First-principles data

According to PW91, FeAlNAs in P3m1, No. 156 (remark: not the ground state) has a net magnetization of 0.9 μ_B/atom.
At the PBE+U level, CdCr2O5 in Cmcm, No. 63 shows a net magnetization of 0.5 μ_B/atom.
According to DFT (PBE), Mg3CuO4 in P2/m, No. 10 has a net magnetization of 0.0 μ_B/atom.
According to DFT (PBEsol), CuMnO2 in P4/mmm, No. 123 has a net magnetization of 0.0 μ_B/atom.
According to DFT (PBE), barium ferroniobate in P4/mmm, No. 123 (moments aligned ferromagnetically) has a net magnetization of 0.4 μ_B/atom.
According to DFT (PBEsol), NdInOS in P4/nmm (on the lattice of NdNaOS) has a net magnetization of 0.7 μ_B/atom.
At the PBE0 level, cubic dirubidium hexafluoromanganate shows a net magnetization of 0.3 μ_B/atom.
According to SCAN, MnBiS2Cl in C2/m, No. 12 (under biaxial strain of +2% in the (001) plane) has a net magnetization of 1.0 μ_B/atom.
At the DFT (PBEsol) level, CaNi5 in P6/mmm shows a net magnetization of 0.4 μ_B/atom.
At the optB88-vdW level, Ba2RuTaO6 in Fm-3m, No. 225 shows a net magnetization of 0.1 μ_B/atom.
At the r2SCAN meta-GGA level, CaCo3Ti4O12 in Im-3, No. 204 shows a net magnetization of 0.5 μ_B/atom.
According to AM05, HfCo2 in Fd-3m, No. 227 (remark: doubtful) has a net magnetization of 0.0 μ_B/atom.